Simulation summary

## (110) surface of molybdenum with a 2×1 superstructure of oxygen in threefold hollows at half-monolayer coverage, Cl atom (bonded to Al, and to 2 Mo of the surface) of intact adsorbed AlMe2Cl, at a coverage of 0.89/nm²
r2SCAN on r2SCAN+rVV10 geometries results
remark: at best metastable, as a reacted form is lower
Bader charge of Cl (ground state): -0.69 e
Bader charge of Cl (with the core hole, counting its charge): -0.09 e
adsorbate's gain of Bader electrons with the core hole (which overstates the charge transfer): 0.40

## bare (0001)-oriented ruthenium surface, Cl atom (in ClTi; bonded to Ti) of the adsorbed product of the step TiCl2* → TiCl* + Cl* (earlier: TiCl4 dissociates at its bond to Cl, then the fragment gives Cl to the face), at a coverage of 0.99/nm²
r2SCAN on r2SCAN+rVV10 geometries results
remark: the product may have lower forms
Bader charge of Cl (ground state): -0.65 e

## bare MgO(100), Cl atom (bonded to Al) of intact adsorbed AlCl3, coverage 0.71 per nm²
r2SCAN on r2SCAN+rVV10 geometries results
Bader charge of Cl (ground state): -0.83 e
Bader charge of Cl (with the core hole, counting its charge): 0.00 e
adsorbate's gain of Bader electrons with the core hole (which overstates the charge transfer): 0.10

## bare (111)-oriented platinum surface, Cl atom (bonded to 3 Pt of the surface; one of 2 alike) of the adsorbed product of the step MoO2Cl* → MoO2* + Cl* (earlier: MoO2Cl2 dissociates at its bond to Cl), at a coverage of 0.94/nm²
r2SCAN on r2SCAN+rVV10 geometries results
remark: the program warned about the relaxation's electronic state; the product may have lower forms
Bader charge of Cl (ground state): -0.28 e
Bader charge of Cl (with the core hole, counting its charge): 0.05 e
adsorbate's gain of Bader electrons with the core hole (which overstates the charge transfer): 0.71

## TiN(111) with NH adsorbed at 100% of the lattice positions that the next N atoms would occupy, Cl atom (in ClMoO2; bonded to Mo; accepting 2 H bonds from N) of the adsorbed product of the step N-H* + MoO2Cl2 → N-MoO2Cl* + HCl, at a coverage of 1.08/nm²
r2SCAN on r2SCAN+rVV10 geometries results
remark: an idealized termination; the product may have lower forms
Bader charge of Cl (ground state): -0.57 e
Bader charge of Cl (with the core hole, counting its charge): 0.02 e
adsorbate's gain of Bader electrons with the core hole (which overstates the charge transfer): 0.68

## amorphous Al2O3 between W(110) electrodes with 6.2 more O per nm², added Cl atom (bonded to 2 W at 2.38 to 2.41 Å and 1 Al at 2.55 Å; 1.8 Å into the amorphous Al2O3 from the electrode's outer plane) at Cl on O's site (1.8 Å into the amorphous Al2O3 from the electrode's outer plane) in a stack
r2SCAN results
remark: one small model of the interface; the stack has a lower, rebuilt form; includes a wider rearrangement of the stack; atoms move off their sites
Bader charge of Cl (ground state): -0.72 e
gain of electrons on the atom with a core hole (in the bands within about 1 eV of the Fermi level): -0.01

## bare (111)-oriented rhodium surface, Cl atom (bonded to Al, and to Rh of the surface) of intact adsorbed AlMe2Cl, at a coverage of 1.01/nm²
r2SCAN on r2SCAN+rVV10 geometries results
remark: partly dissociated, with a bond stretched by over 18%; at best metastable, as a reacted form is lower
Bader charge of Cl (ground state): -0.68 e
Bader charge of Cl (with the core hole, counting its charge): -0.09 e
adsorbate's gain of Bader electrons with the core hole (which overstates the charge transfer): 0.52

## bare α-Al2O3(0001), Cl atom (bonded to O of the surface) of reacted Cl2 (split into Cl (on O) and Cl (on Al)), coverage 0.73 per nm²
r2SCAN on r2SCAN+rVV10 geometries results
remark: other products may be lower; less sure, as electrons probably drifted into a level that the hole pulls down
Bader charge of Cl (with the core hole, counting its charge): 0.54 e
adsorbate's gain of Bader electrons with the core hole (which overstates the charge transfer): 0.62

## amorphous SiO2 surface at a coverage of 4.1 Si-CH3 groups per nm², Cl atom (bonded to Zr; Cl-Zr 2.41 Å; one of 2 alike) of intact adsorbed ZrCl4, at a coverage of 0.69/nm²
r2SCAN on r2SCAN+rVV10 geometries results
remark: one small patch, and a learned potential made the glass; at best metastable, as a reacted form is lower
Bader charge of Cl (ground state): -0.64 e
Bader charge of Cl (with the core hole, counting its charge): 0.06 e
adsorbate's gain of Bader electrons with the core hole (which overstates the charge transfer): 0.09

## OH-terminated m-HfO2(-111) (terminal OH: 2.3 nm⁻², bridging OH: 2.3 nm⁻²), Cl atom (bonded to Cl, and to Hf of the surface) of intact adsorbed Cl2, at a coverage of 0.76/nm²
r2SCAN on r2SCAN+rVV10 geometries results
Bader charge of Cl (ground state): 0.01 e

## bare (111)-oriented copper surface, Cl atom (bonded to 3 Cu of the surface; one of 3 alike) of reacted AsCl3 (split into As (on Cu) and 3 × Cl (on Cu)), at a coverage of 1.14/nm²
r2SCAN on r2SCAN+rVV10 geometries results
remark: other products may be lower
Bader charge of Cl (ground state): -0.52 e
Bader charge of Cl (with the core hole, counting its charge): -0.01 e
adsorbate's gain of Bader electrons with the core hole (which overstates the charge transfer): 0.59
range of the initial-state Cl 2p3/2 shifts over the like atoms (highest less lowest): 0.14 eV

## clean (110)-oriented RuAl surface, Cl atom (bonded to Ti, and to Ru of the surface; one of 4 alike) of intact adsorbed TiCl4, at a coverage of 1.00/nm²
r2SCAN on r2SCAN+rVV10 geometries results
remark: partly dissociated, with a bond stretched by over 18%; at best metastable, as a reacted form is lower
Bader charge of Cl (ground state): -0.60 e
Bader charge of Cl (with the core hole, counting its charge): -0.03 e
adsorbate's gain of Bader electrons with the core hole (which overstates the charge transfer): 0.59
range of the initial-state Cl 2p3/2 shifts over the like atoms (highest less lowest): 0.30 eV

## clean NiSi(010) (Pnma setting, b the shortest axis), Cl atom (in Cl2Ga; bonded to Ga, and to Ni of the surface) of reacted GaCl3 (split into Cl2Ga (on Ni and Si) and Cl (on Si)), at a coverage of 0.89/nm²
r2SCAN on r2SCAN+rVV10 geometries results
remark: the thin slab distorts; the surface is metastable, as it has a lower form; other products may be lower
Bader charge of Cl (ground state): -0.58 e
Bader charge of Cl (with the core hole, counting its charge): -0.01 e
adsorbate's gain of Bader electrons with the core hole (which overstates the charge transfer): 0.61

## clean C54 TiSi2(001) surface, Cl atom (in Cl3Si; bonded to Si) of reacted SiCl4 (split into Cl3Si (on Si and Ti) and Cl (on Ti)), at a coverage of 0.64/nm²
r2SCAN on r2SCAN+rVV10 geometries results
remark: the thin slab distorts; the surface is metastable, as it has a lower form; other products may be lower
Bader charge of Cl (ground state): -0.74 e
Bader charge of Cl (with the core hole, counting its charge): -0.08 e
adsorbate's gain of Bader electrons with the core hole (which overstates the charge transfer): 0.61

## bare (111)-oriented iridium surface, Cl atom (bonded to 3 Ir of the surface) of reacted HCl (split into Cl (on Ir) and H (on Ir)), at a coverage of 0.98/nm²
r2SCAN on r2SCAN+rVV10 geometries results
remark: other products may be lower
Bader charge of Cl (ground state): -0.35 e
Bader charge of Cl (with the core hole, counting its charge): 0.01 e
adsorbate's gain of Bader electrons with the core hole (which overstates the charge transfer): 0.64

## clean (110)-oriented NiAl surface, Cl atom (bonded to W, and to Al of the surface; one of 4 alike) of intact adsorbed WCl5, at a coverage of 1.08/nm²
r2SCAN on r2SCAN+rVV10 geometries results
Bader charge of Cl (ground state): -0.71 e

## tantalum (Ta) (Im-3m), interstitial Cl, Cl at its preferred site, with 6 Ta in its coordination shell
r2SCAN results
Bader charge of Cl: -1.29 e
Bader volume of Cl: 14.5 Å³

## GaAs(110) with one OH on each surface Ga atom and one H on each surface As atom, Cl atom (in Cl3Hf; bonded to Hf; Cl-Hf 2.36 Å) of the adsorbed product of the step O-H* + HfCl4 → O-HfCl3* + HCl, at a coverage of 0.74/nm²
r2SCAN on r2SCAN+rVV10 geometries results
remark: the surface is metastable, as it has a lower form; the product may have lower forms
Bader charge of Cl (ground state): -0.65 e
Bader charge of Cl (with the core hole, counting its charge): 0.09 e
adsorbate's gain of Bader electrons with the core hole (which overstates the charge transfer): 0.18

## AuAl2 (Fm-3m), Cl migration by the interstitial mechanism, at the highest saddle for diffusion in three dimensions, Cl next to 3 Al and 2 Au, host Al displaced off the lattice sites
r2SCAN results
Bader charge of Cl: -0.94 e
Bader volume of Cl: 19.9 Å³

## OH/H2O-terminated GaN(0001) (3:1, one adsorbate on each top Ga atom), Cl atom (in Cl3Hf; bonded to Hf; accepting an H bond from O; one of 3 alike) of the adsorbed product of the step O-H* + HfCl4 → O-HfCl3* + HCl, at a coverage of 0.95/nm²
r2SCAN on r2SCAN+rVV10 geometries results
remark: the slab has an unscreened polarization field; the surface is metastable, as it has a lower form; the product may have lower forms
Bader charge of Cl (ground state): -0.65 e
Bader charge of Cl (with the core hole, counting its charge): 0.07 e
adsorbate's gain of Bader electrons with the core hole (which overstates the charge transfer): 0.18
range of the initial-state Cl 2p3/2 shifts over the like atoms (highest less lowest): 0.14 eV

## clean β-Si3N4(0001) slab, Cl atom (bonded to Zr, and to Si of the surface; one of 3 alike) of intact adsorbed ZrCl4, at a coverage of 0.67/nm²
r2SCAN on r2SCAN+rVV10 geometries results
remark: the surface is metastable, as it has a lower form
Bader charge of Cl (ground state): -0.73 e
Bader charge of Cl (with the core hole, counting its charge): -0.02 e
adsorbate's gain of Bader electrons with the core hole (which overstates the charge transfer): 0.26

## bare (0001)-oriented cobalt surface, Cl atom (bonded to 3 Co of the surface) of the adsorbed product of the step MoOCl4 → MoOCl3* + Cl*, at a coverage of 1.19/nm²
r2SCAN on r2SCAN+rVV10 geometries results
remark: the product may have lower forms
Bader charge of Cl (ground state): -0.53 e
Bader charge of Cl (with the core hole, counting its charge): -0.03 e
adsorbate's gain of Bader electrons with the core hole (which overstates the charge transfer): 0.61

## hydroxylated wz-ZnO(0001) (5.6 μ-OH nm⁻²), Cl atom (in Cl3Zr; bonded to Zr) of the adsorbed product of the step O-H* + ZrCl4 → O-ZrCl3* + HCl, at a coverage of 0.92/nm²
r2SCAN on r2SCAN+rVV10 geometries results
remark: the slab has an unscreened polarization field; the product may have lower forms
Bader charge of Cl (ground state): -0.67 e
Bader charge of Cl (with the core hole, counting its charge): 0.08 e
adsorbate's gain of Bader electrons with the core hole (which overstates the charge transfer): 0.27

## pristine CoSi2(111) terminated by a complete Si–Co–Si triple layer, Cl atom (bonded to Si and Co of the surface) of reacted SiMeCl3 (split into CH3Cl2Si (on Co and Si) and Cl (on Co and Si)), at a coverage of 0.91/nm²
r2SCAN on r2SCAN+rVV10 geometries results
remark: other products may be lower
Bader charge of Cl (ground state): -0.67 e
Bader charge of Cl (with the core hole, counting its charge): -0.10 e
adsorbate's gain of Bader electrons with the core hole (which overstates the charge transfer): 0.48

## bare W(110), Cl atom (in ClMoO2; bonded to Mo) of the adsorbed product of the step MoO2Cl2 → MoO2Cl* + Cl*, coverage 0.88 per nm²
r2SCAN on r2SCAN+rVV10 geometries results
remark: the product may have lower forms
Bader charge of Cl (ground state): -0.55 e
Bader charge of Cl (with the core hole, counting its charge): 0.02 e
adsorbate's gain of Bader electrons with the core hole (which overstates the charge transfer): 0.78

## clean Si(100)-p(2×2) surface with asymmetric dimers, Cl atom (bonded to Si of the surface) of reacted HCl (split into Cl (on Si) and H (on Si)), at a coverage of 0.85/nm²
r2SCAN on r2SCAN+rVV10 geometries results
remark: other products may be lower
Bader charge of Cl (ground state): -0.76 e
Bader charge of Cl (with the core hole, counting its charge): -0.02 e
adsorbate's gain of Bader electrons with the core hole (which overstates the charge transfer): 0.26

## Si0.5Ge0.5(100)-(2×1):H with one H per dimer atom, Cl atom (bonded to Al; one of 3 alike) of intact adsorbed AlCl3, at a coverage of 0.82/nm²
r2SCAN on r2SCAN+rVV10 geometries results
remark: one random arrangement of the alloy
Bader charge of Cl (ground state): -0.80 e
Bader charge of Cl (with the core hole, counting its charge): 0.01 e
adsorbate's gain of Bader electrons with the core hole (which overstates the charge transfer): 0.15
range of the initial-state Cl 2p3/2 shifts over the like atoms (highest less lowest): 0.21 eV

## a-InGaZnO4 (6.9 OH/nm²), Cl atom (in Cl2Hf; bonded to Hf; one of 2 alike) of the adsorbed product of the step O-H* + O-HfCl3* → (O)2HfCl2* + HCl (earlier: HfCl4 binds at O-H and loses Cl as HCl), at a coverage of 0.86/nm²
r2SCAN on r2SCAN+rVV10 geometries results
remark: one small patch, and a learned potential made the glass; the surface is metastable, as it has a lower form; the product may have lower forms
Bader charge of Cl (ground state): -0.66 e
Bader charge of Cl (with the core hole, counting its charge): 0.10 e
adsorbate's gain of Bader electrons with the core hole (which overstates the charge transfer): 0.22
range of the initial-state Cl 2p3/2 shifts over the like atoms (highest less lowest): 0.28 eV

## zinc telluride (ZnTe) (F-43m), Cl replacing Te at the coherent twin interface with (111) twin plane, ortho-twin, in the +1 charge state
r2SCAN results
Bader charge of Cl (on the site nearest the fault plane): -0.69 e
distance from Cl to its nearest atom (on the site nearest the fault plane): 2.591 Å
Bader charge of Cl (far from the fault): -0.69 e
distance from Cl to its nearest atom (far from the fault): 2.6 Å

## bare (111)-oriented aluminum surface, Cl atom (bonded to Zr; one of 2 alike) of intact adsorbed ZrCl4, at a coverage of 0.91/nm²
r2SCAN on r2SCAN+rVV10 geometries results
Bader charge of Cl (ground state): -0.64 e
Bader charge of Cl (with the core hole, counting its charge): 0.00 e
adsorbate's gain of Bader electrons with the core hole (which overstates the charge transfer): 0.70

## (111) facet of Y2O3 in the bixbyite structure, hydroxylated to 3.1 bridging OH per nm², Cl atom (in ClMoO2; bonded to Mo) of the adsorbed product of the step O-H* + MoO2Cl2 → O-MoO2Cl* + HCl, at a coverage of 0.52/nm²
r2SCAN on r2SCAN+rVV10 geometries results
remark: the product may have lower forms
Bader charge of Cl (ground state): -0.52 e

## Pd (Fm-3m), interstitial Cl, most stable site, Cl next to 6 Pd
r2SCAN results
remark: run without spin, though r2SCAN would give the crystal moments
Bader charge of Cl: -0.27 e
Bader volume of Cl: 11.4 Å³